DFT-PBE predicts that tetragonal LaGdCuO4 [I4mm] (biaxially strained by +0.75% in the (001) plane) has a lattice parameter a of 3.993 angstrom, a lattice constant c of 12.27 angstrom, a density of 7.191 g cm⁻³, an avg. NN distance rNN of 2.184 angstrom, a shortest center-to-vertex distance in the Cu coordination polyhedron of 1.997 angstrom and a maximum first-shell bond length around copper of 1.997 angstrom.